According to r2SCAN, the (11$\bar{2}$1)[1$\bar{1}$00] STGB in hcp Re has a min. Re-Re interatomic distance, d$_{min}$ of 2.56 Å.